First-principles data

* Ca4H5F3 in P-43m: hybrid DFT (HSE06) (remark: doubtful: it includes the strain energy of another functional's geometry) energy of mixing ΔE_mix (reference states: CaF2 and CaH2, both in space group Fm-3m) 6.064 meV/atom